Relaxed structures from a DFT study of these cases:
- interstitial C in ZrSi2 (Cmcm)
- a neutral Si vacancy in ZrSi2 (Cmcm); the lowest of the inequivalent Si sites
- C trapped at a vacancy of Si in ZrSi2 (Cmcm); the lowest of the inequivalent Si sites
- a neutral Zr vacancy in ZrSi2 (Cmcm)
- C trapped at a vacancy of Zr in ZrSi2 (Cmcm)
- C migration by the interstitial mechanism in ZrSi2 (Cmcm)

They can include metastable forms, forms that only their symmetry keeps from distorting, and reference structures, such as a clean host or a free molecule. Many lattices were held, and may come from another functional. Learned potentials proposed many of the starting structures, and made any amorphous part.

A supercell (1 C, 80 Si and 40 Zr atoms), relaxed in r2SCAN:
121
Lattice="-9.219 -7.4335 -7.3321 -9.219 -7.4335 7.3321 -9.219 7.4335 7.3321" pbc="T T T"
Si -11.064 -6.68 -4.569
Si -14.789 -8.207 -2.749
Si -11.063 -8.222 -2.749
Zr -12.919 -5.878 -2.749
Zr -9.208 -5.878 -2.749
Si -14.77 -3.743 -2.749
Si -11.064 -3.747 -2.749
Si -7.358 -3.743 -2.749
Zr -11.064 -1.577 -0.95
Si -14.762 -11.134 -0.912
Zr -16.631 -9.014 -0.918
Zr -12.92 -9.007 -0.921
Si -14.767 -6.675 -0.92
Si -11.064 -6.68 -0.929
Si -16.614 -3.707 -0.922
Si -12.926 -3.718 -0.946
Si -9.201 -3.718 -0.946
Si -5.513 -3.707 -0.922
Zr -14.774 -1.569 -0.937
Zr -7.353 -1.569 -0.937
Zr -3.683 -1.56 -0.912
Si -11.064 -3.782 0.844
Si -12.963 -0.716 0.845
Si -9.165 -0.716 0.845
Zr -18.431 -13.312 0.945
Si -16.593 -11.158 0.93
Si -14.762 -8.201 0.914
Si -11.063 -8.203 0.909
Zr -16.598 -5.851 0.906
Zr -12.916 -5.879 0.889
Zr -9.211 -5.879 0.889
Si -18.438 -3.718 0.916
Si -14.754 -3.724 0.904
Si -7.374 -3.724 0.904
Si -16.584 -0.767 0.921
Si -5.543 -0.767 0.921
Si -1.845 -0.769 0.925
Si -18.384 -8.149 0.99
Zr -11.064 -1.584 2.437
Zr -12.902 -8.993 2.746
Si -14.745 -6.659 2.744
Si -11.064 -6.661 2.737
Si -16.585 -3.7 2.746
Si -12.936 -3.738 2.669
Si -9.191 -3.738 2.669
Si -5.543 -3.7 2.746
Si -18.421 -11.151 2.78
Si -14.732 -11.14 2.756
Zr -20.283 -9.011 2.785
Zr -16.572 -9.002 2.771
Si -18.423 -6.619 2.775
Si -20.282 -3.704 2.752
Zr -18.426 -1.574 2.756
Zr -14.716 -1.58 2.753
Zr -7.412 -1.58 2.753
Zr -3.701 -1.574 2.756
Si -12.876 0.705 2.779
Si -9.251 0.705 2.779
Si -16.579 0.758 2.754
Si -5.548 0.758 2.754
Si -22.148 -8.178 4.583
Si -18.417 -8.177 4.583
Si -14.735 -8.184 4.583
Si -11.064 -8.183 4.583
Zr -23.986 -5.847 4.583
Zr -20.283 -5.848 4.583
Zr -16.579 -5.847 4.583
Zr -12.898 -5.814 4.583
Zr -9.229 -5.814 4.583
Si -22.133 -3.719 4.583
Si -18.433 -3.719 4.583
Si -14.745 -3.711 4.583
Si -11.064 -3.748 4.584
Si -7.382 -3.711 4.583
C -11.066 -1.895 4.583
Si -12.718 -0.915 4.583
Si -9.41 -0.916 4.583
Si -16.558 -0.774 4.583
Zr -14.748 1.591 4.583
Zr -11.063 1.623 4.583
Zr -7.379 1.591 4.583
Si -12.909 3.728 4.583
Si -9.219 3.728 4.583
Si -25.82 -6.659 6.423
Si -14.745 -6.659 6.422
Si -11.064 -6.661 6.429
Si -22.142 -6.619 6.392
Si -18.423 -6.619 6.392
Si -20.282 -3.704 6.414
Si -16.585 -3.7 6.42
Zr -18.426 -1.574 6.411
Zr -14.716 -1.58 6.414
Si -12.876 0.705 6.387
Si -9.252 0.705 6.387
Si -16.579 0.758 6.412
Si -11.063 3.737 6.421
Zr -9.226 5.874 6.42
Si -12.936 -3.738 6.498
Si -9.191 -3.738 6.498
Zr -11.064 -1.584 6.729
Zr -20.283 -5.852 8.242
Si -16.584 -0.767 8.246
Zr -14.748 1.582 8.238
Si -12.909 3.716 8.248
Zr -23.967 -5.851 8.261
Zr -16.598 -5.851 8.26
Zr -12.916 -5.879 8.277
Si -11.064 -3.782 8.323
Si -22.128 -3.718 8.251
Si -18.438 -3.718 8.251
Si -14.754 -3.724 8.262
Si -12.963 -0.716 8.322
Zr -11.064 1.581 8.256
Si -20.283 -3.696 10.078
Si -16.614 -3.707 10.088
Si -12.926 -3.718 10.112
Zr -18.445 -1.56 10.078
Zr -14.774 -1.569 10.104
Si -16.601 0.774 10.076
Si -12.923 0.814 10.107
Si -16.611 -0.751 11.915

A supercell (1 C, 80 Si and 40 Zr atoms), relaxed in r2SCAN:
121
Lattice="-9.219 -7.4335 -7.3321 -9.219 -7.4335 7.3321 -9.219 7.4335 7.3321" pbc="T T T"
Si -11.063 -6.672 -4.607
Si -14.733 -8.184 -2.749
Si -11.063 -8.181 -2.749
Zr -12.895 -5.869 -2.749
Zr -9.231 -5.87 -2.749
Si -14.734 -3.737 -2.749
Si -11.063 -3.736 -2.749
Si -7.392 -3.737 -2.75
Si -14.718 -11.133 -0.905
Zr -16.576 -8.992 -0.917
Zr -12.889 -8.996 -0.911
Si -14.744 -6.659 -0.907
Si -11.063 -6.672 -0.891
Si -16.592 -3.708 -0.921
Si -12.897 -3.736 -0.903
Si -9.23 -3.736 -0.903
Si -5.534 -3.708 -0.921
Zr -14.726 -1.6 -0.907
Zr -11.063 -1.598 -0.911
Zr -7.401 -1.6 -0.907
Zr -3.7 -1.559 -0.922
Zr -18.437 -13.311 0.864
Si -16.585 -11.166 0.916
Si -18.446 -8.207 0.905
Si -14.763 -8.22 0.907
Si -11.063 -8.183 0.941
Zr -16.624 -5.858 0.897
Si -11.063 -3.752 0.932
Si -18.448 -3.705 0.906
Si -14.761 -3.732 0.917
Si -7.365 -3.732 0.917
Si -16.582 -0.786 0.927
Si -12.899 -0.774 0.928
Si -9.227 -0.774 0.928
Si -5.544 -0.786 0.926
Si -1.844 -0.75 0.893
Zr -12.909 -5.877 0.97
Zr -9.217 -5.877 0.97
Si -18.449 -11.17 2.737
Zr -20.282 -9.032 2.745
Zr -16.62 -9.034 2.74
Si -18.457 -6.681 2.741
Si -14.848 -6.716 2.719
Si -20.282 -3.702 2.747
Si -16.627 -3.7 2.739
Si -12.983 -3.694 2.731
Si -9.143 -3.694 2.731
Si -5.499 -3.7 2.739
Zr -18.457 -1.562 2.744
Zr -14.769 -1.558 2.75
Zr -7.357 -1.558 2.75
Zr -3.67 -1.562 2.744
Si -16.601 0.775 2.741
Si -5.525 0.775 2.74
Si -14.753 -11.141 2.754
Zr -12.919 -8.992 2.756
Zr -11.063 -1.622 2.755
Si -12.897 0.761 2.759
Si -9.229 0.761 2.759
Si -11.063 -6.612 2.944
Si -11.063 -8.455 4.583
Si -22.115 -8.199 4.583
Si -18.449 -8.199 4.583
Si -14.808 -8.213 4.583
Zr -20.282 -5.855 4.583
Zr -23.922 -5.839 4.583
Zr -16.642 -5.838 4.582
Zr -13.189 -5.839 4.583
Zr -8.937 -5.839 4.583
C -11.062 -5.553 4.584
Si -22.105 -3.703 4.583
Si -18.459 -3.703 4.583
Si -14.826 -3.678 4.582
Si -11.062 -3.701 4.582
Si -7.299 -3.678 4.583
Si -16.612 -0.75 4.583
Si -12.906 -0.778 4.582
Si -9.22 -0.778 4.583
Zr -14.754 1.573 4.583
Zr -11.063 1.592 4.583
Zr -7.372 1.573 4.583
Si -12.921 3.71 4.583
Si -9.205 3.71 4.582
Si -11.063 -6.612 6.221
Si -25.717 -6.716 6.446
Si -22.108 -6.681 6.424
Si -18.456 -6.681 6.424
Si -14.848 -6.715 6.446
Si -20.282 -3.702 6.418
Si -16.627 -3.7 6.427
Si -12.983 -3.694 6.434
Si -9.143 -3.694 6.434
Zr -18.457 -1.562 6.422
Zr -14.768 -1.558 6.415
Zr -11.063 -1.622 6.41
Si -16.601 0.774 6.425
Si -12.897 0.761 6.406
Si -9.229 0.761 6.406
Si -11.063 3.736 6.412
Zr -9.207 5.875 6.41
Zr -12.908 -5.877 8.196
Si -11.063 -3.752 8.233
Si -14.76 -3.733 8.248
Si -16.582 -0.787 8.239
Si -12.899 -0.774 8.237
Zr -14.722 1.576 8.229
Zr -11.063 1.579 8.237
Si -12.897 3.728 8.238
Zr -23.941 -5.858 8.269
Zr -20.282 -5.854 8.261
Zr -16.623 -5.858 8.268
Si -22.116 -3.706 8.26
Si -18.448 -3.705 8.26
Si -20.282 -3.698 10.086
Si -16.592 -3.708 10.086
Si -12.897 -3.736 10.069
Zr -18.426 -1.559 10.088
Zr -14.726 -1.6 10.072
Si -16.497 0.717 10.051
Si -12.889 0.752 10.073
Si -16.537 -0.779 11.915

A supercell (1 C, 80 Si and 40 Zr atoms), relaxed in r2SCAN:
121
Lattice="-9.219 -7.4335 -7.3321 -9.219 -7.4335 7.3321 -9.219 7.4335 7.3321" pbc="T T T"
Si -11.073 -6.653 -4.589
Si -14.734 -8.177 -2.749
Si -11.068 -8.178 -2.749
Zr -9.22 -5.862 -2.749
Zr -12.906 -5.842 -2.749
Si -14.75 -3.708 -2.749
Si -11.064 -3.723 -2.749
Si -7.383 -3.731 -2.749
Si -14.73 -11.143 -0.913
Zr -16.563 -8.996 -0.912
Zr -12.902 -9.003 -0.915
Si -14.739 -6.654 -0.91
Si -11.073 -6.653 -0.909
Si -16.582 -3.703 -0.903
Si -12.909 -3.705 -0.889
Si -9.223 -3.711 -0.915
Si -5.523 -3.717 -0.929
Zr -14.752 -1.568 -0.913
Zr -11.063 -1.579 -0.91
Zr -7.379 -1.587 -0.92
Zr -3.689 -1.587 -0.911
Zr -18.435 -13.288 0.92
Si -16.552 -11.157 0.95
Si -18.421 -8.184 0.917
Si -14.747 -8.205 0.913
Si -11.065 -8.191 0.919
Zr -16.6 -5.854 0.919
Zr -12.918 -5.852 0.937
Zr -9.216 -5.854 0.913
Si -18.447 -3.713 0.912
Si -14.779 -3.725 0.912
Si -7.332 -3.723 0.883
Si -16.593 -0.774 0.925
Si -12.911 -0.771 0.918
Si -9.201 -0.75 0.916
Si -5.528 -0.771 0.92
Si -1.846 -0.757 0.914
Si -11.08 -3.718 0.973
Si -18.442 -11.144 2.748
Zr -20.282 -9.013 2.744
Zr -12.908 -9.021 2.745
Si -14.784 -6.702 2.744
Si -20.283 -3.706 2.748
Si -16.631 -3.706 2.746
Si -9.137 -3.698 2.654
Si -5.511 -3.709 2.747
Zr -18.452 -1.564 2.748
Zr -7.344 -1.563 2.745
Zr -3.683 -1.569 2.748
Zr -11.015 -1.497 2.715
Si -9.198 0.803 2.746
Si -5.52 0.78 2.743
Si -14.742 -11.15 2.762
Zr -16.598 -9.021 2.753
Si -18.447 -6.67 2.751
Si -11.06 -6.681 2.759
Zr -14.76 -1.591 2.758
Si -16.596 0.767 2.753
Si -12.904 0.764 2.752
Si -12.904 -3.705 2.879
Si -22.122 -8.2 4.583
Si -18.448 -8.204 4.583
Si -14.781 -8.248 4.583
Si -11.053 -8.218 4.583
Zr -12.98 -6.004 4.582
Zr -23.956 -5.862 4.583
Zr -20.287 -5.857 4.583
Zr -16.628 -5.874 4.583
Zr -9.169 -5.852 4.583
C -12.064 -4.049 4.583
Si -22.114 -3.718 4.583
Si -18.46 -3.716 4.583
Si -14.914 -3.721 4.582
Si -7.297 -3.715 4.583
Si -10.43 -3.37 4.582
Si -16.596 -0.768 4.583
Si -12.885 -0.773 4.582
Si -9.186 -0.712 4.583
Zr -14.748 1.574 4.583
Zr -11.051 1.579 4.583
Zr -7.356 1.593 4.583
Si -12.896 3.708 4.583
Si -9.216 3.717 4.583
Si -12.904 -3.706 6.286
Si -25.808 -6.674 6.42
Si -22.12 -6.672 6.419
Si -18.447 -6.67 6.414
Si -14.783 -6.701 6.421
Si -11.061 -6.68 6.405
Si -20.283 -3.706 6.418
Si -16.631 -3.706 6.42
Zr -18.452 -1.564 6.417
Zr -14.76 -1.591 6.407
Si -16.596 0.767 6.412
Si -12.904 0.764 6.413
Si -9.198 0.803 6.42
Si -11.057 3.723 6.411
Zr -9.218 5.855 6.421
Si -9.137 -3.698 6.511
Zr -11.015 -1.497 6.45
Zr -16.6 -5.854 8.246
Zr -12.917 -5.852 8.229
Si -11.08 -3.717 8.193
Si -16.593 -0.774 8.241
Si -12.911 -0.771 8.247
Zr -14.747 1.572 8.246
Zr -11.056 1.577 8.246
Si -12.901 3.714 8.24
Zr -23.966 -5.861 8.251
Zr -20.275 -5.856 8.251
Si -22.12 -3.719 8.258
Si -18.447 -3.713 8.253
Si -14.779 -3.725 8.253
Si -20.276 -3.71 10.086
Si -16.582 -3.703 10.068
Si -12.909 -3.705 10.055
Zr -18.437 -1.578 10.076
Zr -14.752 -1.568 10.079
Si -16.588 0.759 10.077
Si -12.901 0.762 10.078
Si -16.597 -0.757 11.915

A supercell (1 C, 80 Si and 40 Zr atoms), relaxed in r2SCAN:
121
Lattice="-9.219 -7.4335 -7.3321 -9.219 -7.4335 7.3321 -9.219 7.4335 7.3321" pbc="T T T"
Si -11.061 -6.681 -4.575
Si -11.062 -3.726 -2.765
Si -14.754 -8.206 -2.743
Si -11.063 -8.21 -2.744
Zr -12.91 -5.856 -2.748
Zr -9.215 -5.857 -2.747
Si -14.75 -3.721 -2.748
Si -7.375 -3.723 -2.749
Si -14.77 -11.152 -0.916
Zr -16.598 -9.018 -0.916
Zr -12.916 -9.015 -0.916
Si -14.752 -6.674 -0.916
Si -11.064 -6.675 -0.916
Si -16.595 -3.705 -0.916
Si -12.909 -3.71 -0.916
Si -9.217 -3.711 -0.916
Si -5.53 -3.706 -0.916
Zr -14.743 -1.57 -0.916
Zr -11.061 -1.58 -0.915
Zr -7.383 -1.573 -0.916
Zr -3.692 -1.571 -0.916
Zr -18.413 -13.32 0.944
Si -16.586 -11.158 0.943
Si -18.423 -8.165 0.918
Si -14.754 -8.205 0.912
Si -11.063 -8.21 0.913
Zr -12.91 -5.856 0.916
Zr -9.215 -5.857 0.915
Zr -16.588 -5.844 0.918
Si -18.431 -3.716 0.915
Si -14.75 -3.721 0.916
Si -11.062 -3.726 0.934
Si -7.375 -3.723 0.918
Si -16.585 -0.783 0.919
Si -12.9 -0.764 0.921
Si -9.223 -0.763 0.921
Si -5.542 -0.789 0.92
Si -1.844 -0.779 0.921
Zr -20.28 -9.007 2.744
Zr -12.909 -9.013 2.747
Si -14.756 -6.682 2.746
Si -11.062 -6.681 2.743
Si -16.595 -3.711 2.747
Si -12.93 -3.709 2.75
Si -9.192 -3.708 2.746
Zr -14.752 -1.573 2.748
Zr -7.372 -1.574 2.749
Si -12.91 0.778 2.744
Si -9.213 0.78 2.743
Si -18.411 -11.141 2.754
Si -14.752 -11.147 2.751
Zr -16.591 -9.007 2.752
Si -18.432 -6.653 2.758
Si -20.282 -3.713 2.75
Si -5.533 -3.713 2.75
Zr -18.436 -1.578 2.753
Zr -11.061 -1.574 2.757
Zr -3.69 -1.58 2.753
Si -16.589 0.755 2.752
Si -5.537 0.751 2.755
Si -11.061 -3.813 4.539
Si -22.12 -8.198 4.58
Si -18.442 -8.197 4.58
Si -14.761 -8.222 4.581
Si -11.063 -8.211 4.58
Zr -23.967 -5.862 4.585
Zr -20.28 -5.858 4.586
Zr -16.591 -5.86 4.585
Zr -12.934 -5.898 4.551
Zr -9.194 -5.886 4.557
Si -22.125 -3.727 4.582
Si -18.433 -3.725 4.583
Si -14.75 -3.721 4.559
Si -7.367 -3.724 4.558
Si -16.592 -0.767 4.587
Si -12.919 -0.733 4.586
Si -9.204 -0.731 4.583
Zr -14.754 1.588 4.583
Zr -11.062 1.602 4.569
Zr -7.369 1.59 4.583
Si -12.91 3.717 4.585
Si -9.212 3.718 4.585
Si -25.811 -6.684 6.416
Si -22.125 -6.675 6.417
Si -18.434 -6.674 6.417
Si -14.753 -6.693 6.417
Si -11.065 -6.678 6.416
Si -12.988 -3.823 6.416
Si -9.196 -3.796 6.416
Si -20.279 -3.713 6.416
Si -16.573 -3.714 6.417
C -11.116 -3.414 6.418
Zr -18.429 -1.579 6.416
Zr -14.754 -1.574 6.417
Zr -11.055 -1.308 6.417
Si -16.593 0.766 6.416
Si -12.927 0.835 6.416
Si -9.194 0.832 6.417
Si -11.063 3.729 6.416
Zr -9.214 5.864 6.416
Zr -23.968 -5.862 8.248
Zr -20.28 -5.858 8.247
Zr -16.591 -5.86 8.248
Si -16.592 -0.766 8.246
Si -12.919 -0.733 8.247
Zr -14.754 1.589 8.25
Si -12.91 3.717 8.248
Zr -12.935 -5.899 8.282
Si -11.06 -3.814 8.296
Si -22.126 -3.727 8.251
Si -18.433 -3.725 8.25
Si -14.75 -3.721 8.274
Zr -11.062 1.601 8.264
Si -20.282 -3.713 10.083
Si -16.595 -3.71 10.086
Si -12.93 -3.709 10.082
Zr -18.436 -1.578 10.08
Zr -14.752 -1.573 10.085
Si -16.589 0.756 10.081
Si -12.91 0.778 10.089
Si -16.585 -0.783 11.914

A supercell (1 C, 80 Si and 40 Zr atoms), relaxed in r2SCAN:
121
Lattice="-9.219 -7.4335 -7.3321 -9.219 -7.4335 7.3321 -9.219 7.4335 7.3321" pbc="T T T"
Si -11.063 -6.643 -4.509
Si -14.777 -8.214 -2.738
Si -11.063 -8.205 -2.729
Zr -12.924 -5.848 -2.734
Zr -9.201 -5.848 -2.734
Si -14.769 -3.714 -2.741
Si -11.063 -3.72 -2.735
Si -7.356 -3.714 -2.741
Si -14.769 -11.154 -0.925
Zr -16.618 -9.021 -0.92
Zr -12.924 -9.019 -0.932
Si -14.777 -6.653 -0.928
Si -11.063 -6.662 -0.936
Si -16.627 -3.673 -0.932
Si -12.916 -3.704 -0.909
Si -9.21 -3.704 -0.909
Si -5.498 -3.673 -0.932
Zr -14.771 -1.567 -0.914
Zr -11.063 -1.575 -0.912
Zr -7.355 -1.567 -0.914
Zr -3.62 -1.483 -0.904
Si -11.063 -8.225 0.844
Si -16.581 -11.148 0.922
Si -18.448 -8.194 0.921
Si -14.792 -8.174 0.887
Zr -12.909 -5.878 0.893
Zr -9.217 -5.878 0.893
Zr -16.614 -5.832 0.904
Si -18.443 -3.681 0.92
Si -14.75 -3.726 0.919
Si -11.063 -3.742 0.912
Si -7.376 -3.726 0.919
Si -16.593 -0.778 0.931
Si -12.908 -0.776 0.916
Si -9.218 -0.776 0.916
Si -5.532 -0.778 0.931
Zr -18.379 -13.259 1.029
Si -1.844 -0.634 0.977
Zr -12.966 -9.042 2.637
Si -14.764 -11.153 2.744
Si -11.063 -6.8 2.689
Si -14.751 -6.656 2.736
Si -12.902 -3.753 2.746
Si -9.224 -3.753 2.747
Si -16.595 -3.708 2.747
Si -5.531 -3.708 2.747
Si -12.897 0.76 2.745
Si -9.229 0.76 2.745
Si -18.429 -11.121 2.786
Zr -20.282 -8.99 2.765
Zr -16.592 -8.995 2.75
Si -18.437 -6.658 2.751
Si -20.282 -3.692 2.754
Zr -18.436 -1.556 2.774
Zr -14.731 -1.601 2.763
Zr -11.063 -1.602 2.751
Zr -7.395 -1.601 2.763
Zr -3.689 -1.556 2.774
Si -16.553 0.74 2.779
Si -5.573 0.74 2.779
Si -11.063 -8.729 4.321
Si -22.134 -8.198 4.585
Si -18.43 -8.198 4.585
Si -14.724 -8.199 4.57
Zr -12.838 -5.951 4.571
Zr -9.287 -5.951 4.571
Zr -23.99 -5.867 4.581
Zr -20.282 -5.859 4.579
Zr -16.574 -5.867 4.581
Si -14.717 -3.761 4.599
Si -11.063 -3.762 4.591
Si -7.408 -3.761 4.598
Si -22.135 -3.729 4.576
Si -18.429 -3.729 4.576
Si -16.567 -0.781 4.594
Si -12.889 -0.762 4.583
Si -9.237 -0.762 4.583
Zr -14.727 1.587 4.586
Zr -11.063 1.615 4.576
Zr -7.399 1.587 4.586
Si -12.907 3.733 4.567
Si -9.219 3.733 4.567
C -11.063 -7.434 5.5
Si -25.839 -6.668 6.429
Si -22.134 -6.669 6.414
Si -18.43 -6.669 6.414
Si -14.724 -6.669 6.429
Si -20.282 -3.714 6.401
Si -16.575 -3.72 6.407
Si -12.907 -3.733 6.431
Si -9.219 -3.733 6.431
Zr -18.42 -1.586 6.4
Zr -14.727 -1.587 6.412
Zr -11.063 -1.615 6.422
Si -16.567 0.781 6.405
Si -12.889 0.762 6.415
Si -9.237 0.762 6.415
Si -11.063 3.762 6.407
Zr -9.287 5.95 6.428
Si -11.063 -6.138 6.677
Zr -23.972 -5.872 8.248
Zr -20.282 -5.877 8.233
Zr -16.592 -5.872 8.248
Si -22.134 -3.746 8.212
Si -18.429 -3.746 8.212
Si -16.552 -0.74 8.22
Zr -14.731 1.601 8.236
Zr -11.063 1.601 8.247
Si -14.764 -3.715 8.254
Si -11.063 -3.704 8.303
Si -12.897 -0.761 8.254
Si -12.902 3.752 8.252
Zr -12.965 -5.826 8.361
Si -20.282 -3.729 10.028
Zr -18.379 -1.608 9.969
Si -16.58 -3.72 10.077
Si -12.915 -3.688 10.118
Zr -14.753 -1.562 10.083
Si -16.593 0.778 10.068
Si -12.908 0.776 10.083
Si -16.62 -0.765 11.902

A supercell (1 C, 80 Si and 40 Zr atoms), relaxed in r2SCAN:
121
Lattice="-9.219 -7.4335 -7.3321 -9.219 -7.4335 7.3321 -9.219 7.4335 7.3321" pbc="T T T"
Si -11.058 -6.679 -4.569
Si -14.747 -8.2 -2.738
Si -11.065 -8.198 -2.739
Zr -12.908 -5.85 -2.727
Zr -9.233 -5.848 -2.738
Si -14.753 -3.72 -2.73
Si -11.06 -3.716 -2.738
Si -7.37 -3.727 -2.747
Si -14.751 -11.146 -0.913
Zr -16.589 -9.003 -0.911
Zr -12.906 -9.007 -0.911
Si -14.739 -6.663 -0.901
Si -11.077 -6.656 -0.902
Si -16.604 -3.702 -0.917
Si -12.918 -3.687 -0.888
Si -9.227 -3.706 -0.905
Si -5.525 -3.72 -0.925
Zr -14.771 -1.552 -0.927
Zr -11.05 -1.559 -0.927
Zr -7.367 -1.577 -0.92
Zr -3.687 -1.578 -0.915
Si -16.698 -0.693 0.841
Zr -18.453 -13.267 0.916
Si -16.589 -11.149 0.92
Si -18.437 -8.197 0.917
Si -14.746 -8.198 0.922
Si -11.069 -8.193 0.918
Zr -16.594 -5.859 0.918
Zr -9.211 -5.86 0.914
Zr -12.918 -5.826 0.943
Si -18.431 -3.729 0.921
Si -11.042 -3.7 0.905
Si -7.363 -3.73 0.909
Si -12.888 -0.76 0.88
Si -5.527 -0.782 0.928
Si -1.844 -0.777 0.92
Si -9.191 -0.742 0.906
Si -14.763 -3.692 0.953
Zr -14.867 -1.412 2.55
Si -14.747 -11.149 2.748
Zr -16.592 -9.009 2.748
Zr -12.91 -9.008 2.744
Si -18.443 -6.659 2.74
Si -11.072 -6.657 2.748
Si -20.292 -3.714 2.74
Si -16.637 -3.698 2.71
Si -9.212 -3.707 2.744
Si -5.529 -3.715 2.74
Zr -18.447 -1.571 2.745
Zr -10.987 -1.556 2.704
Si -16.629 0.823 2.722
Si -18.436 -11.136 2.768
Zr -20.281 -9.002 2.751
Si -14.746 -6.669 2.761
Zr -7.368 -1.574 2.75
Zr -3.687 -1.579 2.753
Si -12.906 0.693 2.787
Si -9.203 0.785 2.751
Si -5.53 0.756 2.765
Si -12.943 -3.571 2.946
C -14.028 -2.491 4.205
Si -12.92 -0.992 4.523
Si -22.128 -8.194 4.578
Si -18.433 -8.19 4.579
Si -14.751 -8.208 4.583
Si -11.071 -8.202 4.575
Zr -23.967 -5.855 4.572
Zr -20.285 -5.858 4.575
Zr -12.884 -5.9 4.624
Zr -9.226 -5.854 4.572
Zr -16.608 -5.849 4.579
Si -22.127 -3.723 4.578
Si -18.454 -3.714 4.584
Si -11.035 -3.717 4.587
Si -7.374 -3.717 4.579
Si -16.614 -0.705 4.565
Si -9.21 -0.746 4.586
Zr -14.742 1.568 4.572
Zr -11.045 1.594 4.578
Zr -7.368 1.576 4.592
Si -12.905 3.71 4.582
Si -9.227 3.703 4.584
Si -14.74 -3.962 4.946
Si -12.906 0.668 6.343
Si -14.743 -6.692 6.433
Si -11.056 -6.684 6.425
Si -25.828 -6.607 6.384
Si -22.119 -6.649 6.401
Si -18.435 -6.648 6.409
Si -20.284 -3.711 6.416
Si -9.209 -3.705 6.421
Zr -18.444 -1.569 6.411
Zr -14.733 -1.627 6.415
Zr -11.041 -1.586 6.427
Si -16.593 0.783 6.416
Si -9.212 0.776 6.421
Si -11.078 3.716 6.41
Zr -9.247 5.856 6.383
Si -12.828 -3.781 6.545
Si -16.653 -3.713 6.457
Zr -23.965 -5.849 8.233
Si -16.598 -0.758 8.243
Si -12.909 -0.779 8.243
Zr -14.739 1.557 8.229
Zr -11.073 1.563 8.233
Si -12.9 3.704 8.24
Zr -20.281 -5.862 8.255
Zr -16.588 -5.857 8.261
Zr -12.889 -5.888 8.298
Si -22.119 -3.723 8.253
Si -18.455 -3.724 8.269
Si -14.743 -3.745 8.3
Si -11.046 -3.73 8.289
Si -20.294 -3.71 10.082
Si -16.6 -3.708 10.098
Si -12.904 -3.713 10.112
Zr -18.442 -1.569 10.074
Zr -14.75 -1.577 10.082
Si -16.593 0.774 10.074
Si -12.905 0.759 10.071
Si -16.61 -0.749 11.905

A supercell (1 C, 80 Si and 40 Zr atoms), relaxed in r2SCAN:
121
Lattice="-9.219 -7.4335 -7.3321 -9.219 -7.4335 7.3321 -9.219 7.4335 7.3321" pbc="T T T"
Si -11.077 -6.666 -4.569
Si -14.758 -8.212 -2.745
Si -11.057 -8.211 -2.745
Zr -12.908 -5.872 -2.705
Zr -9.213 -5.863 -2.737
Si -14.762 -3.726 -2.696
Si -11.052 -3.726 -2.696
Si -7.378 -3.723 -2.75
Si -14.765 -11.14 -0.914
Zr -16.622 -9.018 -0.919
Zr -12.907 -9.02 -0.917
Si -14.766 -6.689 -0.912
Si -11.049 -6.688 -0.912
Si -16.615 -3.71 -0.914
Si -12.907 -3.707 -0.898
Si -9.199 -3.709 -0.914
Si -5.521 -3.711 -0.922
Zr -14.762 -1.566 -0.901
Zr -11.053 -1.566 -0.901
Zr -7.363 -1.572 -0.913
Zr -3.688 -1.569 -0.921
Zr -18.475 -13.266 0.92
Si -16.635 -11.156 0.92
Si -18.471 -8.224 0.923
Si -14.766 -8.236 0.902
Si -11.048 -8.235 0.902
Zr -16.617 -5.869 0.9
Zr -12.908 -5.879 0.899
Zr -9.198 -5.869 0.901
Si -18.463 -3.721 0.905
Si -14.766 -3.736 0.901
Si -11.049 -3.736 0.902
Si -7.352 -3.721 0.905
Si -16.612 -0.75 0.917
Si -12.907 -0.743 0.911
Si -9.203 -0.75 0.917
Si -5.519 -0.738 0.911
Si -1.857 -0.738 0.911
Zr -12.907 -9.009 2.742
Si -18.448 -6.678 2.75
Si -14.783 -6.7 2.711
Si -11.031 -6.7 2.711
Si -16.646 -3.711 2.688
Si -12.907 -3.72 2.661
Si -9.168 -3.711 2.689
Zr -18.447 -1.572 2.745
Zr -14.762 -1.576 2.709
Zr -11.053 -1.576 2.709
Zr -7.368 -1.573 2.745
Si -16.609 0.772 2.75
Si -12.908 0.782 2.741
Si -9.206 0.772 2.75
Si -18.426 -11.138 2.793
Si -14.754 -11.143 2.751
Zr -20.283 -8.992 2.809
Zr -16.605 -9.011 2.752
Si -20.284 -3.71 2.752
Si -5.531 -3.71 2.752
Zr -3.688 -1.581 2.757
Si -5.519 0.767 2.763
Zr -12.908 -5.953 4.442
Si -14.866 -3.741 4.468
Si -10.949 -3.741 4.468
Si -22.126 -8.173 4.612
Si -18.435 -8.196 4.6
Si -14.759 -8.207 4.575
Si -11.055 -8.207 4.575
Zr -23.978 -5.85 4.594
Zr -20.275 -5.85 4.594
Zr -16.606 -5.864 4.567
Zr -9.209 -5.864 4.567
Si -22.127 -3.721 4.584
Si -18.43 -3.725 4.583
Si -7.385 -3.724 4.583
Si -16.57 -0.787 4.575
Si -12.907 -0.776 4.56
Si -9.245 -0.787 4.575
Zr -14.746 1.573 4.579
Zr -11.069 1.573 4.579
Zr -7.382 1.571 4.595
Si -12.908 3.714 4.578
Si -9.218 3.711 4.583
Si -12.907 -3.674 5.69
Si -25.834 -6.655 6.425
Si -18.419 -6.655 6.426
Si -22.127 -6.633 6.428
Si -14.713 -6.639 6.39
Si -11.102 -6.639 6.39
Si -20.269 -3.707 6.418
Si -16.543 -3.717 6.433
Si -9.272 -3.717 6.433
Zr -18.411 -1.585 6.413
Zr -14.698 -1.613 6.422
Zr -11.117 -1.613 6.422
Si -16.569 0.73 6.409
Si -9.246 0.73 6.409
Si -12.908 0.759 6.413
Si -11.075 3.722 6.41
Zr -9.233 5.862 6.419
C -12.908 -3.545 7.434
Si -22.127 -3.725 8.249
Si -12.908 3.717 8.247
Zr -23.983 -5.846 8.251
Zr -20.27 -5.846 8.251
Zr -16.559 -5.833 8.252
Zr -12.908 -5.836 8.271
Si -18.399 -3.722 8.252
Si -14.615 -3.663 8.348
Si -11.2 -3.663 8.347
Si -16.563 -0.79 8.255
Si -12.907 -0.711 8.297
Zr -14.745 1.581 8.253
Zr -11.07 1.581 8.253
Si -20.279 -3.709 10.084
Si -16.607 -3.704 10.125
Zr -18.428 -1.578 10.084
Zr -14.751 -1.559 10.141
Si -16.586 0.756 10.082
Si -12.907 0.812 10.111
Si -12.908 -3.695 10.266
Si -16.599 -0.763 11.932
